{"formula": "Hf2SSe2Te", "sg": "P3m1, trigonal", "xc": "r2SCAN+rVV10", "density of electronic states g(E) within roughly 0.2 eV on either side of the Fermi level [states/eV per atom]": 0.179}
{"formula": "Nb2ZnC", "sg": "P63/mmc", "xc": "DFT-HSE06", "density of electronic states g(E) within roughly 0.2 eV on either side of the Fermi level [states/eV per atom]": 0.237}